DFT results

Crystal, Space group, System, Theory, Remark, Result
CH3NH2 adsorbed on Si-terminated MnP-type RhSi(011) (axes b < a < c), -, -, RPBE//rev-vdW-DF2, the same calculation in rev-vdW-DF2 missed its lab check, "adsorption energy (negative if bound) -0.82 eV; formation energy (against CH4(g), NH3(g) and H2(g)) 0.34 eV"
aqueous cleavage of the Ga-N bond of Ga(OH)2(H2O)-NHGa(OH)2(H2O) (a cluster model of GaN) by H2O2 (keeping its O-O bond), -, "explicit solvation by 3 further H2O, 1 mol dm⁻³ etchant, mechanism in which the metal first coordinates the new ligand", ωB97M-V/SMD//B3LYP-D4, "this method missed its lab check; the metal has fewer neighbors than in many solids, so may react far more easily than its film; the metal may hold too few waters; ωB97M-V's barriers on metals are below measured ones; forms with a further bridge, which can be much lower, were left out", "Gibbs energy barrier at 25 °C (largest rise from the reactants or any minimum reached first) 68.5 kJ/mol; log10 of the Eyring rate per bond in s⁻¹ (25 °C, 1 mol/L of etchant) 0.8"
"amorphous SiO2 with 4.1 OH per nm², carrying the product of O-H* + Mo(NtBu)2(NMe2)2 → O-Mo(NtBu)2(NMe2)* + HNMe2", -, "reaction Mo(NtBu)2(NMe2)* + H2 → MoH(NtBu)(NHtBu)(NMe2)*, 1.45 nm² cell, gas at 10 Pa", transition-state theory on HSE06-D3(BJ)//r2SCAN+rVV10, "not checked against measurements; one patch of a glass that a learned potential made; the product can fall back, so it assumes a further step that takes 1 s; the slab has a lower form; with estimated vibrations", "log10 of the net rate per site in s⁻¹, ignoring competing reactions (150 °C) -15.2; log10 of the net rate per site in s⁻¹, ignoring competing reactions (250 °C) -14.4; log10 of the net rate per site in s⁻¹, ignoring competing reactions (350 °C) -13.9; log10 of the net rate per site in s⁻¹, ignoring competing reactions (450 °C) -13.6"
gaseous MoO(acac), -, name: (acetylacetonato)oxomolybdenum, r2SCAN-D4//ωB97X-D3(BJ), not checked against measurements, anion vertical detachment energy 1.02 eV
Zr2Ag, I4/mmm, -, RPBE + Boltzmann transport with electron-phonon scattering, the same calculation in r2SCAN missed its lab check on Hall coefficients for a constant mean free path, ordinary weak-field Hall coefficient at 295 K (negative if electron-like) (field along a) 4.50 ×10⁻¹⁰ m³/C; ordinary weak-field Hall coefficient at 295 K (negative if electron-like) (field along c) 1.35 ×10⁻¹⁰ m³/C; ordinary weak-field Hall coefficient at 295 K (negative if electron-like) (averaged over directions) 3.45 ×10⁻¹⁰ m³/C; phonon-limited Hall mobility at 295 K (from the means over directions) 14 cm²/(V s)
fcc Rh, -, "substitutional In complexed with a Rh vacancy (In_Rh–v_Rh), in the lowest-lying minimum on its diffusion path", r²SCAN, the same calculation in PBEsol missed its lab check, lowest principal value of the elastic dipole (positive if it expands the crystal) -1.3 eV; middle principal value of the elastic dipole (positive if it expands the crystal) 1.3 eV; highest principal value of the elastic dipole (positive if it expands the crystal) 2.7 eV
non-crystalline InGaZnO4, -, "O atom (bonded to 2 In and 1 Ga; 3.25 Å from the defect) at an O vacancy (charge 0; the missing O was bonded to 2 In, 1 Ga and 1 Zn; nearest metals Ga at 1.4 Å, In at 2.0 Å, Zn at 2.5 Å, In at 2.7 Å and Zn at 3.2 Å)", r²SCAN, not checked against measurements; a learned potential made the glass; with the core hole its sign may differ, initial-state O 1s binding-energy shift (relative to its element's mean in the defect-free film) -0.29 eV; initial-state O 1s binding-energy shift (relative to the same atom without the defect) -0.19 eV
wurtzite GaN, -, "B dopant on a Ga site complexed with a Ga vacancy defect (B_Ga–v_Ga), total magnetization (μB): 2 for q = +1, 3 for q = 0", r²SCAN, the same atoms are lower as another defect; may be a broken-symmetry spin state; the spin is unsure; this method missed its lab check, transition level above valence band (+1/0) 0.11 eV; transition level below conduction band (+1/0) 2.25 eV
"CH3O/ScSi(010) (Sc/Si-terminated, axis convention c < a < b)", -, -, rev-vdW-DF2, -, net Bader charge on the adsorbate -0.77 e; work function change on adsorption (one adsorbate per 1.16 nm²) 0.00 eV; highest harmonic wavenumber of the adsorbate 2931 cm-1
rutile TiO2, -, "(100) film strained 25% of the way to the lattice of WO2, space group C2", GGA-PBEsol, not checked against measurements; its symmetry isn't settled, "lowest zone-center optical phonon (24-atom cell, no LO-TO splitting) 10 cm-1; highest zone-center optical phonon (24-atom cell, no LO-TO splitting) 793 cm-1"
VSi2, P6222, "random distribution of Si on the V sublattice, V-site fraction 10%, overall site fraction 3.2/100, no phonons, direction-averaged", LDA + Kubo-Greenwood on PBEsol geometries, "not checked against measurements; the host has few or slow carriers, so it may be off severalfold", residual resistivity 152 μΩ cm; residual resistivity per defect concentration 48 μΩ cm per % of sites
the gas-phase dissociative ionization e⁻ + TeCl(NHMe) → Te(NHMe) + Cl⁺ + 2 e⁻, -, -, B2GP-PLYP-D3(BJ)//ωB97X-D3(BJ), not checked against measurements, thermochemical threshold energy at 0 K 15.59 eV
a Ga dangling bond (backed by three N) with added F near the interface of SiO2 on the polar faces of Al0.25Ga0.75N, -, "0.5 Å into the Al0.25Ga0.75N from interface 1, the metal face, (0001), of Al0.25Ga0.75N against SiO2", r²SCAN, "one site in one model; the site was built around H, so may be tight; a lower structure may be missing; the passivant doesn't stay bonded at the defect; the defect moves or rebonds away from this site; not checked against measurements", "passivation reaction energy (negative if exothermic) exchanging atoms with F2 molecules (Fermi level at mid-gap of Al0.25Ga0.75N) -4.56 eV; passivation reaction energy (negative if exothermic) from HF, releasing 1/2 H2 (Fermi level at mid-gap of Al0.25Ga0.75N) -1.74 eV"
a free-standing (010) film of 7 cation layers cut from polar orthorhombic (Pca21) Hf0.5Zr0.5O2, -, "polar axis c, Hf and Zr in alternate planes, bare", r2SCAN+rVV10, not checked against measurements, surface stress along the cell's 5.06 Å edge (positive if tensile) 0.11 N/m; surface stress perpendicular to the cell's 5.06 Å edge (positive if tensile) 3.29 N/m; magnitude of the shear surface stress along the cell's 5.06 Å edge 3.40 N/m
a-Ta2O5 with an OH site density of 4.7 sites/nm², -, "reaction O-H* + RuCpEt(CO)2 → O-RuEt(CO)2* + CpH (RuCpEt(CO)2 = dicarbonyl(cyclopentadienyl)(ethyl)ruthenium), cell footprint 1.27 nm², gas pressure set to 10 Pa", transition-state theory on optB88-vdW//r2SCAN+rVV10, r2SCAN+rVV10 missed its lab check on sticking probabilities; one patch of a glass that a learned potential made; the slab has a lower form; with estimated vibrations, "log10 of the net rate per site in s⁻¹, ignoring competing reactions (150 °C) -5.6; log10 of the net rate per site in s⁻¹, ignoring competing reactions (250 °C) -4.0; log10 of the net rate per site in s⁻¹, ignoring competing reactions (350 °C) -3.1; log10 of the net rate per site in s⁻¹, ignoring competing reactions (450 °C) -2.6"
uncovered (111) face of CoSi2 with a terminal silicon–cobalt–silicon trilayer, -, "surface Co atom (bonded to 7 Si, and to 2 C of the adsorbate; 0.2 Å below the adsorbate-free surface's top heavy atom) beside intact adsorbed hexafluoroacetylacetone (enol), θ = 0.91 nm⁻²", RPBE ΔSCF on r2SCAN+rVV10 geometries, "its lab check passed, but had no case like this; its calibration, in a metal, may not carry over", "core-level Co 2p3/2 binding energy (from the Fermi level, calibrated to one measured line) 778.74 eV"
the gas-phase ion-pair formation e⁻ + AlH(OiPr) → AlH⁻ + OiPr⁺ (rearranged) + e⁻, -, -, CCSD(T)//ωB97X-D3(BJ), not checked against measurements, thermochemical threshold energy at 0 K 8.98 eV
one Zr atom on free-standing pristine monolayer 1T-PtS2, -, -, RPBE on r2SCAN+rVV10 geometries, not checked against measurements; a trap on the path costs more to leave, barrier to pass through the sheet from where it lands 0.46 eV
reaction Al(N(CH3)2)(CH3)* → Al(CH3)* + N(CH3)2* on Mo(111), -, -, rev-vdW-DF2, -, Al-N distance in the transition state (breaking bond) 2.77 Å; magnitude of the transition state's imaginary frequency (rigid slab) 65 cm-1; net Bader charge on the adsorbate in the transition state -0.09 e; zero-point correction to the forward barrier -0.05 eV
the gas-phase dissociative ionization e⁻ + [GaF3]2 → GaF3⁺ + GaF3 + 2 e⁻, -, -, B2GP-PLYP-D3(BJ)//ωB97X-D3(BJ), not checked against measurements, thermochemical threshold energy at 0 K 15.86 eV
gaseous ZnF⁻, -, "singlet, anion of: zinc monofluoride", ωB97X-D3(BJ), -, Zn-F distance 1.944 Å
hydroxylated monoclinic ZrO2 (-111) facet with 4.5 μ-OH groups per nm², -, "C atom (bonded to 2 C and N) of intact adsorbed aniline, θ = 0.75 nm⁻²", r2SCAN+rVV10, a bond of the surface opens, bond length C-C 1.40 Å; bond length C-N 1.42 Å; height above the adsorbate-free surface's top heavy atom 1.3 Å
non-polar orthorhombic (Pbcn) HfO2 with Al on 6.25% of the cation sites and compensating vacancies on 1.56% of the O sites, -, "clamped to the polar phase's (001) plane at -2% biaxial strain, in its own lowest orientation, one quasi-random Hf30Al2O63 cell", GGA-PBEsol, not checked against measurements, shortest edge of the pseudocubic cell 4.898 Å; middle edge of the pseudocubic cell 5.114 Å; longest edge of the pseudocubic cell 5.671 Å
the gas-phase dissociative ionization e⁻ + SeO2F2 → SeOF2⁺ + O + 2 e⁻, -, -, B2GP-PLYP-D3(BJ)//ωB97X-D3(BJ), not checked against measurements, thermochemical threshold energy at 0 K 14.01 eV
N_O + H near the interface of amorphous Al2O3 on amorphous InGaZnO4, -, 2.5 Å from interface 1 on the amorphous InGaZnO4 side, TASK, one site in one model; a metastable level in HSE06; the glass itself may hold the carrier; the passivant doesn't stay bonded at the defect; its depth differs with its charge; the same calculation in HSE06 missed its lab check, transition level above valence band of amorphous InGaZnO4 (+3/+2) 0.58 eV; transition level above valence band of amorphous InGaZnO4 (+2/+1) 0.70 eV
Ni2Al3, P-3m1, "O trapped at a vacancy of Al, the lowest of the inequivalent Al sites", r2SCAN+rVV10 on rescaled r2SCAN geometries, not checked against measurements; includes the vacancy's move to another kind of site, log10 of the vacancies per host atom needed to trap half of the O (100 °C) -10.7; log10 of the vacancies per host atom needed to trap half of the O (400 °C) -6.1; log10 of the vacancies per host atom needed to trap half of the O (800 °C) -3.9
amorphous In-Ga-Zn-O (In:Ga:Zn = 4:2:3), -, "O atom (bonded to 2 In and 1 Ga; 2.85 Å from the defect) at an O vacancy holding one H (charge +1; as H on metal; the missing O was bonded to 2 In and 1 Ga; nearest metals Ga at 1.6 Å, In at 2.1 Å, In at 2.9 Å, In at 3.1 Å and Ga at 3.2 Å)", r²SCAN, such values missed their lab check; a learned potential made the glass, quadrupole coupling C_Q of ¹⁷O 4.35 MHz; field-gradient asymmetry η 0.38
Ag(111) with a terrace F density of 3.5 per nm², -, "etch step *AgF + *F → AgF2(g) (the Ag is an adatom, and takes F from the terrace), simulation cell with a 1.15 nm² cross-section parallel to the surface", r2SCAN+rVV10, not checked against measurements, "reaction energy (to the adsorbed products, before desorption) -0.11 eV; reaction energy (to the adsorbed product in its lowest form found) -0.26 eV"
SF6 adsorbed on amorphous HfO2 with 6.7 OH per nm², -, "coverage 0.84 per nm², intact", r2SCAN+rVV10, "one small patch, and a learned potential made the glass", deformation energy of the surface 0.01 eV; deformation energy of the adsorbate 0.00 eV; interaction energy of the deformed adsorbate and surface -0.49 eV; nonlocal dispersion term of the adsorption energy -0.36 eV
the gas-phase reaction GeMe3(nBu) → GeHMe3 + C4H8, -, C4H8: 1-butene, PBE0-D3(BJ), not checked against measurements, reaction enthalpy at 298 K 117.3 kJ/mol; reaction entropy at 298 K and 1 bar 161 J/(mol K)
MoF4* on Si-terminated t-MoSi2(112), -, -, detailed balance with unit sticking on optB88-vdW//rev-vdW-DF2, "the same calculation in rev-vdW-DF2 missed its lab check on binding energies; some starts fell apart, so it may be short-lived", log10 of the desorption rate constant in s⁻¹ (200 °C) -12.7; log10 of the desorption rate constant in s⁻¹ (300 °C) -7.3; log10 of the desorption rate constant in s⁻¹ (400 °C) -3.5
Cu on Ti's site in amorphous Ti42Si8N50, -, mean over sites, r²SCAN, not checked against measurements; a learned potential made the glass; some hops differ from the host atom's; sites were chosen for an easy hop of the host's atom, binding energy to a neighbouring Ti vacancy (positive if they attract) 0.13 eV